DFT results

1. Ta2PdS6 (C2/m), sheet, 1 layer: PBE+D3(BJ) nearest-neighbor distance averaged over all atoms 2.404 Å, vertical distance between the top and bottom atoms 3.669 Å, a 3.250 Å, b 18.11 Å
2. tetragonal Fe2As (100), 9.2 Å film: PBE nearest-neighbor distance averaged over all atoms 2.434 Å, height difference between the highest and lowest nuclei in the film 8.127 Å, shortest interatomic distance d_min 2.345 Å
3. WC (10-10) (P63/mmc, no. 194), 5.1 Å film: PBE nearest-neighbor distance averaged over all atoms 2.122 Å, height difference between the highest and lowest nuclei in the film 3.806 Å, shortest interatomic distance d_min 2.113 Å
4. Cs2GeI6 (111) (Fm-3m, no. 225), 6.5 Å film: PBEsol nearest-neighbor distance averaged over all atoms 3.018 Å, height difference between the highest and lowest nuclei in the film 3.181 Å, shortest interatomic distance d_min 2.779 Å